IrPt3GeSi3 (R3), at 4.5 GPa; revPBE; calculated electronic band gap 0.00 eV
ordered Si0.5Ge0.5 (#156), ε_[0001] = +0.75%, uniaxial; HSE06@PBE; calculated electronic band gap 0.76 eV; vs expt.: Si0.5Ge0.5 (alloy, amorphous): optical gap 1.45 eV (film, hydrogenated a-Si,Ge:H, about 50 at.% Ge, glow discharge, Tauc plot)
W2MoSi6 (#21), biaxially strained by -1% in the (010) plane; revTPSS; calculated electronic band gap 0.00 eV
ScGa2N3 (#156), in the ScIn2N3 lattice; DFT (LDA); calculated electronic band gap 0.98 eV
LaBiAl2O6 (#132), biaxially strained by -2% in the (001) plane; HSE06@PBE; calculated electronic band gap 4.07 eV
ordered Zr0.75Hf0.25O2 (#115), biaxially strained by +2.25% in the (001) plane; GW (G₀W₀@PBE); calculated electronic band gap 5.17 eV
Pb2CuCdO4 (#123); r²SCAN+SOC; calculated electronic band gap 0.00 eV
ordered MnS0.5Se0.5 (#166), biaxially strained by +4.5% in the (0001) plane; DFT (r2SCAN); calculated electronic band gap 1.89 eV
SnSi2O6 (#21), in the GeSi2O6 lattice; HSE06@PBE; calculated electronic band gap 5.23 eV
TlNaI2 (#123); DFT (PBEsol); calculated electronic band gap 1.79 eV
WRuO4 (#113); DFT (PBEsol) (remark: doubtful: the gap is so narrow that the bands may be crossed or inverted); calculated electronic band gap 0.04 eV
NbWTe4 (#187); optB86b-vdW; calculated electronic band gap 0.00 eV
VCoSi (#62), biaxially strained by -1% in the (100) plane; DFT (PBE); calculated electronic band gap 0.00 eV
Sb4As3I3 (C2/m), +1% biaxial strain in the (001) plane; DFT (LDA); calculated electronic band gap 0.00 eV
YTaO4 (#4), biaxially strained by +2.4% in the (001) plane; DFT (PBEsol); calculated electronic band gap 2.97 eV; vs expt.: unstrained YTaO4 (phase not stated): optical gap 5.0 eV (luminescence excitation spectrum)
Y2FeAlO6 (#225), under an applied pressure of 20 GPa; DFT (LDA); calculated electronic band gap 0.00 eV
MgZnSn2O6 (#146); PBE0@PBE; calculated electronic band gap 4.54 eV
mu-Nb7Co6, biaxially strained by +1.5% in the (0001) plane; DFT (r2SCAN); calculated electronic band gap 0.00 eV
NbWCo6 (P-6m2), +1.2% biaxial strain in the (0001) plane; DFT (PBE); calculated electronic band gap 0.00 eV
Ga3Al3N5P (#156); DFT (PBEsol); calculated electronic band gap 0.00 eV
ordered Si2.5Ge0.5N4 (#6), biaxially strained by -0.75% in the (001) plane; GFN1-xTB (tight binding); calculated electronic band gap 3.97 eV
epsilon-TaN (#189), biaxially strained by +1.5% in the (10-10) plane; DFT (LDA); calculated electronic band gap 0.00 eV; vs expt.: unstrained TaN (ε, hexagonal, P-62m): band gap 0 eV (a metal, no gap)
Sr2FeH6 (#225); DFT (PBEsol); calculated electronic band gap 1.15 eV
Mg6Zn2GaN (#123); WC; calculated electronic band gap 0.00 eV